First-principles data

r²SCAN+rVV10 predicts that the (110) surface of TaNi2Ga (Fm-3m) (10.4 Å film) has a γ_surf of 2.41 J/m².

r2SCAN predicts that Ge substituting for Ta in wolframite InTaO4 (P2/c) (1 in 4) has a substitution energy E_sub of 7.39 eV.

r²SCAN+rVV10 gives a neutral native cadmium interstitial in Pb2CdSSe2 (No. 44) (relative to the pure elements, supercell of 30 atoms) a formation energy E_f of 2.13 eV.

HISS gives Co substituting for Pd in Pd2AgZn (Fm-3m) (1 in 16) (remark: doubtful) a total spin magnetic moment of the cell of 2.923 μ_B.

BLYP predicts that a neutral rhodium vacancy defect in intermetallic Ru3Rh2CoAl6 (No. 71) (calculated in a cell of 24 atoms) has a DOS near EF (about ±0.4 eV) of 0.403 states/eV per atom.

r²SCAN+D3(BJ)-ATM gives tantalum platinum selenide (TaPt3Se8) (No. 164) a DOS near EF (about ±0.4 eV) of 0.207 states/eV per atom.

PBEsol predicts that intermetallic Sc6ZnAl5 (No. 65) (remark: without LO-TO splitting) has a top zone-centre optical mode of 335 cm-1.

HSE06 predicts that a film, in (10-10) orientation, of intermetallic Ti4Ir3 (~13 Å thick, outermost Ti replaced by Zr) has a DOS near EF (about ±0.2 eV) of 0.454 states/eV per atom.

HSE06 gives a sulfur-on-oxygen substitution in SrB2MnO6 (No. 148) (sublattice concentration 1/24) a computed largest gap near EF of 2.743 eV, a computed E_gap (HOMO-LUMO) of 2.743 eV, a total spin magnetic moment of the cell of 12 μ_B and a largest local magnetic moment (spin contribution) of 2.819 μ_B.

PBEsol gives La2CuNiRu2Ge4 (No. 21) a ΔEf of -0.59 eV per atom.

PBEsol predicts that K3BP2 (No. 15) has a computed direct gap Eg,dir of 1.893 eV.

r2SCAN predicts that Mg6SeS2Te3 (P31m) has a bulk modulus B0 of 45 GPa.

HSE06 predicts that an arsenic-on-tellurium substitution in lutetium silver telluride (LuAgTe2) (No. 164) (sublattice concentration 1/18) has a substitution energy E_sub of 1.41 eV.

r2SCAN gives a zinc-on-palladium substitution (site 3 of 4) in intermetallic Cr2MnPd9 (No. 123) (sublattice concentration 1/36) an a-axis lattice constant of 3.905 Å, a c of 11.60 Å, an average nearest-neighbor distance at the 12-coordinate dopant site of 2.724 Å and a volumetric strain based on volume per atom of -0.322 %.

r²SCAN+rVV10 gives intermetallic FePt2Au (11-20) (No. 166) (film thickness 6.9 Å) a DOS near EF (about ±0.2 eV) of 0.582 states/eV per atom, a spin polarization near EF of -30.01 % and a largest local magnetic moment (spin contribution) of 3.452 μ_B.

r²SCAN+rVV10 gives a neutral S vacancy (site 1 of 2) in Pb4S2SeTe (Pm) (32-atom cell, from the pure elements) a formation energy E_f of 2.72 eV.

HISS predicts that a lead-on-indium substitution in scandium cadmium indium oxide (ScCd3InO6) (No. 160) (sublattice concentration 1/4) has a computed largest gap near EF of 1.261 eV and a computed E_gap (HOMO-LUMO) of 0.000 eV.

r2SCAN gives intermetallic CoCu3In6 (11-20) (No. 156) (film thickness 6.7 Å) a computed energy gap of 0.00 eV.

HSE06 gives intermetallic TiZr4In (No. 10) a V/N of 21.8 Å^3/atom.

PBEsol predicts that a selenium-on-chlorine substitution (6-fold site) in cesium scandium chloride (Cs2ScCl5) (No. 123) (sublattice concentration 1/20) has a substitution energy E_sub of 3.15 eV.

HSE06+D3 predicts that a 2D form of lanthanum platinum iodide (LaPtI) (No. 164) (2L) has a computed energy gap of 1.49 eV.

HSE06 predicts that a neutral Si vacancy (site 3 of 4) in Sn2Si2Ge3 (P1) (42-atom cell) has a computed E_gap (HOMO-LUMO) of 0.000 eV.

HSE06 gives a tin-on-vanadium substitution in vanadium tungsten nitride (V2W3N5) (No. 187) (sublattice concentration 1/8) (remark: doubtful: the cells may differ in a second way, such as a distortion that only some of them made, so their differences needn't come from the stated change) a DOS near EF (about ±0.4 eV) of 0.299 states/eV per atom.

r2SCAN predicts that an antimony-on-molybdenum substitution in molybdenum phosphide (MoP) (No. 156) (sublattice concentration 1/18) has a DOS near EF (about ±0.4 eV) of 0.399 states/eV per atom.